{"formula": "VNi", "sg": "No. 65", "xc": "vdW-DF2", "formation energy [eV per atom]": -0.12}
{"formula": "Zr3IrGa5", "sg": "No. 189", "xc": "MS-PBEl", "formation energy [eV per atom]": -0.74}
{"formula": "SiCN2", "sg": "No. 31", "xc": "PET-OMat-S (machine-learned potential)", "formation energy [eV per atom]": -0.06}
{"formula": "Ga3AlP2As2", "sg": "No. 160", "xc": "PET-MAD-S 1.6 (machine-learned potential)", "formation energy [eV per atom]": -0.52}
{"formula": "InGaAl2Sb3As", "sg": "No. 8", "xc": "HSE06", "formation energy [eV per atom]": -0.32}
{"formula": "CaTiCu2", "sg": "No. 123", "xc": "MACE-MPA-0 (machine-learned potential)", "formation energy [eV per atom]": -0.03}
{"formula": "La2LiCuZn4", "sg": "No. 38", "xc": "HSE06", "formation energy [eV per atom]": -0.27}
{"formula": "GeO2", "sg": "No. 12", "experiment": "GeO2 (phase not stated): formation enthalpy = -580 kJ/mol (298 K)", "xc": "HSE06", "formation energy [eV per atom]": -1.65}
{"formula": "Ca2IrH5", "sg": "No. 107", "xc": "HSE06", "formation energy [eV per atom]": -0.71}
{"formula": "Hf2Zr2CN3", "sg": "P3m1", "xc": "r²SCAN+SOC", "formation energy [eV per atom]": -1.64}
{"formula": "Bi4Te4SeS", "sg": "No. 10", "xc": "optB86b-vdW", "formation energy [eV per atom]": -0.32}
{"formula": "Au2Ga2S3Se", "sg": "No. 160", "xc": "r²SCAN+D3(BJ)", "formation energy [eV per atom]": -0.21}
{"formula": "Ti2MoGa2", "sg": "No. 12", "xc": "HSE06", "remark": "doubtful: it relaxed to a cell whose proportions differ from the given one's by over 8%", "formation energy [eV per atom]": -0.34}
{"formula": "AgAlSnTe4", "sg": "I-4", "xc": "r²SCAN+rVV10", "formation energy [eV per atom]": -0.30}
{"formula": "CaCu2Al3", "sg": "No. 191", "xc": "r2SCAN", "formation energy [eV per atom]": -0.36}
{"formula": "TaPd2Cu", "sg": "No. 139", "xc": "PET-OMat-S (machine-learned potential)", "formation energy [eV per atom]": -0.32}
{"formula": "PbIn2S2Te2", "sg": "No. 160", "xc": "HSE06", "remark": "doubtful: it includes the strain energy of another functional's geometry", "formation energy [eV per atom]": -0.37}
{"formula": "HfZr4Zn3", "sg": "No. 123", "xc": "HSE06", "remark": "doubtful: it includes the strain energy of another functional's geometry", "formation energy [eV per atom]": -0.19}
{"formula": "Ba3MgZn2Cu6", "sg": "No. 12", "xc": "LDA", "formation energy [eV per atom]": -0.03}
{"formula": "Os6AlSi", "sg": "No. 123", "xc": "r²SCAN+rVV10", "formation energy [eV per atom]": 0.34}
{"formula": "Al4InP4Sb", "sg": "No. 82", "xc": "r2SCAN", "formation energy [eV per atom]": -0.56}
{"formula": "Ca3Mg", "sg": "P63/mmc", "xc": "PBEsol", "formation energy [eV per atom]": -0.01}
{"formula": "HfZrPtS6", "sg": "Cm", "xc": "r²SCAN+rVV10", "formation energy [eV per atom]": -1.37}
{"formula": "MgRhNiIn", "sg": "No. 216", "xc": "MS-B86bl", "formation energy [eV per atom]": -0.35}
{"formula": "TaRh2Al3", "sg": "No. 123", "xc": "PET-MAD-S 1.6 (machine-learned potential)", "formation energy [eV per atom]": -0.85}
{"formula": "Cs2AcLaS4", "sg": "No. 10", "xc": "r²SCAN+SOC", "formation energy [eV per atom]": -2.20}
{"formula": "Zr4CO3", "sg": "No. 221", "xc": "MS2", "formation energy [eV per atom]": -2.17}
{"formula": "SrSbAs", "sg": "No. 63", "xc": "r2SCAN", "remark": "doubtful: it includes the strain energy of another functional's geometry", "formation energy [eV per atom]": -0.86}
{"formula": "TaTiN", "sg": "No. 164", "xc": "LAK", "formation energy [eV per atom]": -1.16}
{"formula": "Y4N2O3", "sg": "No. 12", "xc": "MACE-MPA-0 (machine-learned potential)", "formation energy [eV per atom]": -2.63}
{"formula": "CaAu2Ge2", "sg": "No. 139", "xc": "PET-OMat-S (machine-learned potential)", "formation energy [eV per atom]": -0.45}
{"formula": "K2Rb2SeTe", "sg": "No. 160", "xc": "MACE-MPA-0 (machine-learned potential)", "formation energy [eV per atom]": -1.05}